Simulation summary

Formula, Space group, Case, Method, Remark, E_form [eV atom⁻¹], experimental value
α-Bi2O3, P21/c, -, DFT-PBEsol, -, -1.23, formation enthalpy = -577 kJ/mol (298 K)
CsRb₃Cl₂Br₂, I4/mmm, -, DFT-PBE, -, -1.92, -
Ga₃PO₇, R3m, -, DFT-PBEsol, doubtful: it includes the strain energy of another functional's geometry, -1.99, -
YBiO₂Cl₂, -, two-dimensional crystal, RPBE, doubtful: it includes the strain energy of another functional's geometry, -2.02, -
Cd-Zr-Ni-In compound CdZrNi₂In, Cmmm, -, DFT-PBEsol, -, -0.23, -
Ga₂PN, C2/m, -, MS2, doubtful: it includes the strain energy of another functional's geometry, -0.17, -
Mg6P3BrCl2, R32, -, PBE+D3(BJ), doubtful: it includes the strain energy of another functional's geometry, -0.92, -
Sr2ZrPbO6, Fm-3m, -, MACE-MPA-0+D3(BJ) (machine-learned potential), -, -2.65, -